Simulation summary

- 1T-TaS2 (No. 164), -2.25% axial strain along [11-20] at fixed cross-section: GGA-PBEsol DOS within ~0.2 eV of EF 0.479 states/eV per atom, average Fermi velocity 5.480 10⁵ m/s
- monoclinic Ag7Pt (No. 12): r2SCAN meta-GGA DOS within ~0.2 eV of EF 0.288 states/eV per atom, shear modulus (VRH average) 34.10 GPa, Hill-averaged Young's modulus 93.29 GPa, νH 0.368, longitudinal acoustic velocity (polycrystalline average) 3.744 km s⁻¹, polycrystalline transverse sound velocity 1.712 km s⁻¹
- WNi2Zn3 (P4/mmm): HSE06 hybrid DFT DOS within ~0.2 eV of EF 0.340 states/eV per atom
- orthorhombic Nb2Pd4InGa (No. 47), under +6.75% shear between [001] and [100]: GAM DOS within ~0.2 eV of EF 0.733 states/eV per atom, strain energy 26.93 meV/atom, shear stress σs 7.645 GPa
- Y3PdZn2 (P4/mmm), +2.4% uniaxial strain along [001]: HSE06 hybrid DFT DOS within ~0.2 eV of EF 0.501 states/eV per atom
- WC-type NbN (P-6m2), +1.5% shear strain between [11-20] and [1-100]: HSE06 hybrid DFT DOS within ~0.2 eV of EF 0.026 states/eV per atom
- trigonal V3Mo2Cr4 (No. 164), under +1.5% shear between [1-100] and [11-20]: EV93 DOS within ~0.2 eV of EF 0.558 states/eV per atom
- orthorhombic MoPd3Rh5 (No. 44): r²SCAN+rVV10 DOS within ~0.2 eV of EF 0.959 states/eV per atom
- Pd2Sn3 (P63/mmc), -4.5% biaxial strain in the (10-10) plane, other dimensions held: BLYP DOS within ~0.2 eV of EF 0.293 states/eV per atom
- tetragonal Ni5LiP (No. 123), +1.5% [110] uniaxial strain: DFT-LDA DOS within ~0.2 eV of EF 1.155 states/eV per atom, largest local spin magnetic moment μ_spin 0.000 Bohr magnetons
- CoPt4Ni2Cu (P4mm): optPBE-vdW DOS within ~0.2 eV of EF 1.186 states/eV per atom, electron spin polarization in an energy window around EF -50.48 %, largest local spin magnetic moment μ_spin 1.933 Bohr magnetons
- tetragonal La2BiAs (No. 123), at 2 GPa: GGA-PBEsol DOS within ~0.2 eV of EF 0.122 states/eV per atom